Simulation summary

r²SCAN+U run on FeGaF6 (space group R-3, No. 148) finished: vibrational free energy (50 K) = 57 meV/atom, vibrational free energy (100 K) = 55 meV/atom, vibrational free energy (200 K) = 45 meV/atom, vibrational free energy (298 K) = 27 meV/atom, vibrational free energy (600 K) = -67 meV/atom, vibrational free energy (1000 K) = -249 meV/atom
r²SCAN run on Cu2Ge3O8 (space group C2/m, No. 12) finished: vibrational free energy (50 K) = 74 meV/atom, vibrational free energy (100 K) = 73 meV/atom, vibrational free energy (200 K) = 67 meV/atom, vibrational free energy (298 K) = 53 meV/atom, vibrational free energy (600 K) = -22 meV/atom, vibrational free energy (1000 K) = -177 meV/atom
r²SCAN+rVV10 run on BaMnSe2 (space group P21/c, No. 14) finished: vibrational free energy (50 K) = 22 meV/atom, vibrational free energy (100 K) = 15 meV/atom, vibrational free energy (200 K) = -11 meV/atom, vibrational free energy (298 K) = -49 meV/atom, vibrational free energy (600 K) = -209 meV/atom, vibrational free energy (1000 K) = -481 meV/atom
r²SCAN run on BiCuOS (space group P4/nmm) finished: vibrational free energy (50 K) = 34 meV/atom, vibrational free energy (100 K) = 29 meV/atom, vibrational free energy (200 K) = 8 meV/atom, vibrational free energy (298 K) = -23 meV/atom, vibrational free energy (600 K) = -160 meV/atom, vibrational free energy (1000 K) = -400 meV/atom
r²SCAN+rVV10 run on Cs2Mn3Se4 (space group Ibam, No. 72) finished: vibrational free energy (50 K) = 22 meV/atom, vibrational free energy (100 K) = 16 meV/atom, vibrational free energy (200 K) = -11 meV/atom, vibrational free energy (298 K) = -49 meV/atom, vibrational free energy (600 K) = -209 meV/atom, vibrational free energy (1000 K) = -481 meV/atom
r²SCAN run on Ni2SeS (space group Cmm2, No. 35) finished: vibrational free energy (50 K) = 35 meV/atom, vibrational free energy (100 K) = 32 meV/atom, vibrational free energy (200 K) = 14 meV/atom, vibrational free energy (298 K) = -14 meV/atom, vibrational free energy (600 K) = -142 meV/atom, vibrational free energy (1000 K) = -371 meV/atom
r²SCAN+rVV10 run on NbOI3 (niobium(V) oxytriiodide) (space group C2, No. 5) finished: vibrational free energy (50 K) = 31 meV/atom, vibrational free energy (100 K) = 24 meV/atom, vibrational free energy (200 K) = -2 meV/atom, vibrational free energy (298 K) = -39 meV/atom, vibrational free energy (600 K) = -193 meV/atom, vibrational free energy (1000 K) = -455 meV/atom
r²SCAN run on NbP2 (niobium diphosphide) (space group C2/m, No. 12) finished: vibrational free energy (50 K) = 52 meV/atom, vibrational free energy (100 K) = 51 meV/atom, vibrational free energy (200 K) = 42 meV/atom, vibrational free energy (298 K) = 24 meV/atom, vibrational free energy (600 K) = -69 meV/atom, vibrational free energy (1000 K) = -251 meV/atom
r²SCAN run on ScMnGe (space group P-62m, No. 189) finished: vibrational free energy (50 K) = 34 meV/atom, vibrational free energy (100 K) = 31 meV/atom, vibrational free energy (200 K) = 15 meV/atom, vibrational free energy (298 K) = -12 meV/atom, vibrational free energy (600 K) = -136 meV/atom, vibrational free energy (1000 K) = -360 meV/atom
r²SCAN run on ZnAlON (space group Pca21, No. 29) finished: vibrational free energy (50 K) = 78 meV/atom, vibrational free energy (100 K) = 77 meV/atom, vibrational free energy (200 K) = 69 meV/atom, vibrational free energy (298 K) = 55 meV/atom, vibrational free energy (600 K) = -23 meV/atom, vibrational free energy (1000 K) = -180 meV/atom
r²SCAN+rVV10 run on AgSb2F12 (silver(II) hexafluoroantimonate) (space group P-1, No. 2) finished: vibrational free energy (50 K) = 55 meV/atom, vibrational free energy (100 K) = 52 meV/atom, vibrational free energy (200 K) = 37 meV/atom, vibrational free energy (298 K) = 14 meV/atom, vibrational free energy (600 K) = -93 meV/atom, vibrational free energy (1000 K) = -293 meV/atom
r²SCAN+U run on LaCo3O6 (space group C2/m, No. 12) finished: vibrational free energy (50 K) = 78 meV/atom, vibrational free energy (100 K) = 77 meV/atom, vibrational free energy (200 K) = 71 meV/atom, vibrational free energy (298 K) = 59 meV/atom, vibrational free energy (600 K) = -12 meV/atom, vibrational free energy (1000 K) = -160 meV/atom
r²SCAN+rVV10 run on Rb4CdCl6 (space group R-3c, No. 167) finished: vibrational free energy (50 K) = 20 meV/atom, vibrational free energy (100 K) = 13 meV/atom, vibrational free energy (200 K) = -15 meV/atom, vibrational free energy (298 K) = -55 meV/atom, vibrational free energy (600 K) = -221 meV/atom, vibrational free energy (1000 K) = -501 meV/atom
r²SCAN run on FeNi3 (space group P63/mmc, No. 194) finished: vibrational free energy (50 K) = 39 meV/atom, vibrational free energy (100 K) = 38 meV/atom, vibrational free energy (200 K) = 25 meV/atom, vibrational free energy (298 K) = 2 meV/atom, vibrational free energy (600 K) = -110 meV/atom, vibrational free energy (1000 K) = -317 meV/atom
r²SCAN run on Ca2SF2 (space group P-3m1, No. 164) finished: vibrational free energy (50 K) = 42 meV/atom, vibrational free energy (100 K) = 41 meV/atom, vibrational free energy (200 K) = 29 meV/atom, vibrational free energy (298 K) = 8 meV/atom, vibrational free energy (600 K) = -100 meV/atom, vibrational free energy (1000 K) = -300 meV/atom
r²SCAN run on CaZn3O4 (space group Cm) finished: vibrational free energy (50 K) = 57 meV/atom, vibrational free energy (100 K) = 55 meV/atom, vibrational free energy (200 K) = 44 meV/atom, vibrational free energy (298 K) = 24 meV/atom, vibrational free energy (600 K) = -73 meV/atom, vibrational free energy (1000 K) = -258 meV/atom